[DFT (r2SCAN)] Ge3 Si5 in Cm, +1.5% strain applied along the [100] axis: electron band mass = 0.27 m_0
[SCAN] Li2 Nb1 O6 Ta1 in R-3: electron band mass = 0.64 m_0
[PBE+D3(BJ)] Cl4 Zr1 in P2/c (remark: doubtful): electron band mass = 3.06 m_0
[DFT (PBEsol)] P2 Se5 in Fdd2: electron band mass = 0.50 m_0
[DFT (PBEsol)] Mg1 O4 Zn3 in Pm: electron band mass = 0.20 m_0
[DFT (r2SCAN)] Ba1 O6 Sr1 Ti2 in P4/mmm, (001) plane strained biaxially by +3%: electron band mass = 0.65 m_0
[DFT (r2SCAN)] trigonal Te in P3121: electron band mass = 0.10 m_0; vs experimental value: electron mass = 0.08 m_e
[r2SCAN+D3(BJ)] I1 Mg2 P1 in R3m: electron band mass = 0.22 m_0
[r2SCAN+SOC] In1 La2 O6 Sc1 in P21/c (remark: doubtful): electron band mass = 1.42 m_0
[DFT (PBE)] N8 Sn6 Sr1 in Imm2: electron band mass = 0.47 m_0
[PBEsol+D3] Mg3H4O5 in P-3m1, -1% uniaxial strain along [1-100]: electron band mass = 0.43 m_0
[DFT (LDA)] O5 Sb1 Ta1 in Amm2: electron band mass = 0.47 m_0
[DFT (PBEsol)] O9 Pb3 Sn1 Zr2 in Pm: electron band mass = 0.47 m_0
[DFT (PBEsol)] Cu2InGaO4 in C2/m: electron band mass = 0.46 m_0
[DFT (PBE)] Bi1 Cd1 Cl1 S2 in Pnma, (100) plane strained biaxially by -2%: electron band mass = 0.39 m_0
[rev-vdW-DF2] Ge1 Mg1 O2 in P4mm, under 1.5 GPa: electron band mass = 0.59 m_0
[mBJ] matlockite-type BaFI in P4/nmm: electron band mass = 0.53 m_0
[DFT (PBE)] layered perovskite Li2SrTa2O7 in I4/mmm, under uniaxial strain of +3% in the [001] direction, other dimensions fixed: electron band mass = 0.43 m_0
[DFT (PBEsol)] cubic BaTiO3 in Pm-3m: electron band mass = 0.57 m_0; vs experimental value: BaTiO3 (P4mm): electron mass = 6.5 m_e (n-type)
[DFT (LDA)] Ge1 O4 Si1 in Pc, biaxially strained by +3% in the (001) plane, cell otherwise fixed: electron band mass = 0.54 m_0
[RPBE] Ca6O4SeS in P-3m1: electron band mass = 0.49 m_0
[DFT (PBE)] alpha-MgSO4, applied [010]–[100] shear of +1.8%: electron band mass = 0.50 m_0
[DFT (r2SCAN)] TaNO in C2/m, +1.6% biaxial strain in the (001) plane: electron band mass = 1.21 m_0
[PBE+D3(BJ)] I2 S1 Sb2 Se1 in Pmn21, -2.4% strain applied along the [010] axis: electron band mass = 0.33 m_0